DFT results

Formula & Symmetry & Functional & Calculated band gap [eV] \\
\hline
HfTi3Si4 & Pmc2_1 & RPBE & 0.00 \\